{"formula": "MoPt3", "sg": "P6_3/mmc", "xc": "PBEsol+SOC", "near-Fermi-level density of states (DOS, window half-width ≈ 0.4 eV) [states/eV per atom]": 0.832}